Formula  Space group  Functional  ΔE_f [eV/atom]  observed
Ti₃Os₂Cu₄  I4/mmm  DFT-PBE  -0.33  -
CsHg₄BrCl₄  C2/m  r2SCAN+rVV10  -0.99  -
Ba₂MnTiO₆  R3m  DFT (r2SCAN)  -3.02  -
Ta5B4C2  Immm  DFT-PBE  -0.70  -
LaCu  Pnma  DFT (r2SCAN)  -0.16  -
KCr₃S₅  C2/m  DFT (r2SCAN)  -1.16  -
Mg2Hf7Os3Rh6  P-3m1  DFT-PBE  -0.77  -
Li₂(BF₄)F  I4₁/amd  DFT (r2SCAN)  -3.15  -
Cs₄CoTe₂I₂  Immm  r2SCAN+rVV10  -1.20  -
Gd₂O₂Br  I4/mmm  r2SCAN+rVV10  -3.15  -
CrNiRh  Imma  DFT (r2SCAN)  -0.06  -
KFeF₄  Pmm2  hybrid DFT (HSE06)  -2.75  -
YbCo₆Ge₆  P6/mmm  DFT (r2SCAN)  -0.18  -
LaIr₃  R3̄m  DFT (r2SCAN)  -0.58  -
SrNiIrSb₂  P4/nmm  DFT (r2SCAN)  -0.58  -
NaBa₃TaO₆  R3̄c  r2SCANh  -2.99  -
Mg₂AlNbO₆  R3  DFT-PBE  -2.77  -
Na(NH₃)BH₄  Cc  DFT (r2SCAN)  -0.35  -
Li₅Mn₃O₈  C2/m  r2SCAN+U+rVV10  -2.15  -
Ag₃TeBr  R32  r2SCAN+rVV10  -0.14  -
LiO2  R-3m  r2SCAN+rVV10  -1.04  -
Li5Au4O8F  C2/m  DFT (r2SCAN)  -1.18  -
NaVF6  R-3  r2SCAN+U  -2.93  -
LiBe6H13  P21  DFT (r2SCAN)  -0.12  -
TlMnRhSe₃  R3m  DFT (r2SCAN)  -0.62  -
DyMoO₄Cl  C2/m  DFT (r2SCAN)  -2.75  -
PtCrO₄  Cmmm  r2SCAN+U  -1.41  -
SrY₂O₄  Fd3̄m  r2SCAN+U  -3.68  -
Mn4RuPd3  I4/mmm  DFT (r2SCAN)  -0.36  -
Bi₂S₃  R3̄m  r2SCAN+rVV10  -0.42  Bi2S3 (Pnma): formation enthalpy -143 kJ/mol (298 K)
Ba₂Eu(BO₃)₂  C2/m  DFT (r2SCAN)  -3.03  -
LaEu₂UN₄  Fmm2  DFT (r2SCAN)  -1.49  -